Simulation summary

| Crystal | Symmetry | System | Method | Calculated band gap [eV] |
|---|---|---|---|---|
| SnCdO₂ | P4mm, No. 99 | - | PBE0@PBE | 1.8 |
| VGeSi | Fdd2, No. 43 | uniaxial [100] strain of +1.5%, laterally clamped | LDA (VWN) | 0.0 |